## chalcopyrite BCuS2, temperature: 300
HSE results
κ_ph at room temperature along the most thermally conductive direction, from the BTE at the HSE06 level: 12.06 W m-1 K-1
average lattice thermal conductivity without isotope scattering at room temperature from the Boltzmann transport equation using HSE06: 10.98 W m-1 K-1
4ph share of the total scattering rate of heat-carrying phonons at room temperature (HSE06 phonon BTE): 8.9 %
phonon mean free path at which the normalized cumulative κ_L reaches 0.5 (BTE with HSE06, T = 300 K): 216.6 nm
κ_ph(300 K) along a from HSE06 Boltzmann transport calculations: 10.20 W m-1 K-1
bb component of the lattice thermal conductivity tensor at room temperature (BTE with HSE06 force constants): 10.20 W m-1 K-1

## Lu2O4 in C2/m, monoclinic, temperature: 300
HSE results
κ_ph at room temperature along the most thermally conductive direction, from the BTE at the HSE06 level: 20.67 W m-1 K-1
average lattice thermal conductivity without isotope scattering at room temperature from the Boltzmann transport equation using HSE06: 19.15 W m-1 K-1
4ph share of the total scattering rate of heat-carrying phonons at room temperature (HSE06 phonon BTE): 3.2 %
phonon mean free path at which the normalized cumulative κ_L reaches 0.5 (BTE with HSE06, T = 300 K): 71.9 nm
κ_ph(300 K) along a from HSE06 Boltzmann transport calculations: 20.59 W m-1 K-1
bb component of the lattice thermal conductivity tensor at room temperature (BTE with HSE06 force constants): 20.12 W m-1 K-1

## GaCrF6 in P312, temperature: 300
HSE results
remark: without scattering by spins
κ_ph at room temperature along the most thermally conductive direction, from the BTE at the HSE06 level: 18.22 W m-1 K-1
average lattice thermal conductivity without isotope scattering at room temperature from the Boltzmann transport equation using HSE06: 13.90 W m-1 K-1
κ_ph(300 K) along a from HSE06 Boltzmann transport calculations: 11.65 W m-1 K-1
bb component of the lattice thermal conductivity tensor at room temperature (BTE with HSE06 force constants): 11.65 W m-1 K-1
component of the lattice thermal conductivity tensor along c at room temperature (DFT-HSE06, BTE): 18.22 W m-1 K-1

## IrPt2Se5Te in Pm, monoclinic, temperature: 300
HSE results
κ_ph at room temperature along the most thermally conductive direction, from the BTE at the HSE06 level: 46.11 W m-1 K-1
average lattice thermal conductivity without isotope scattering at room temperature from the Boltzmann transport equation using HSE06: 23.70 W m-1 K-1
4ph share of the total scattering rate of heat-carrying phonons at room temperature (HSE06 phonon BTE): 5.3 %
phonon mean free path at which the normalized cumulative κ_L reaches 0.5 (BTE with HSE06, T = 300 K): 132.5 nm
κ_ph(300 K) along a from HSE06 Boltzmann transport calculations: 18.09 W m-1 K-1
bb component of the lattice thermal conductivity tensor at room temperature (BTE with HSE06 force constants): 46.11 W m-1 K-1